Calculated properties

BiCrO4 (P2/c) | HSE | computed band gap: 0.79 eV
KInTe2 (I4/mcm) | r²SCAN+rVV10 | electron density of states mass: 0.30 m_e | effective density of conduction states at 300 K: 4e+18 per cm³ | distance to the next conduction band: 1.93 eV | hole mass: 0.69 m_e | hole density of states mass: 1.9 m_e | effective density of valence states at 300 K: 6.6e+19 per cm³